Calculated properties

* W2Mo5 (C2/m): LDA theoretical electronic band gap 0.00 eV
* Ag3Cu2NiSn2 (Pmm2): PBEsol theoretical electronic band gap 0.00 eV
* GaP (R-3m), (0001) biaxial strain, ε∥ = +1.5%, ε⊥ = 0: r2SCAN theoretical electronic band gap 1.14 eV [experiment: unstrained GaP (phase not stated): band gap 2.32 eV (77 K)]
* MgTe2 (P6_3/mmc): rSCAN theoretical electronic band gap 0.00 eV
* Cd3In2SnO8 (Cm): HSE06@PBE theoretical electronic band gap 1.66 eV
* InAlPAs (Pmm2), biaxial ε∥ = -4.5%, (001) plane: HSE06@PBE theoretical electronic band gap 1.36 eV
* In3GaAs2Sb2 (R3m), ε_[11-20] = -1%, uniaxial: PBE theoretical electronic band gap 0.00 eV
* MgZnHfSnO6 (R3), ε_[0001] = -1.2%, uniaxial: r2SCAN theoretical electronic band gap 3.85 eV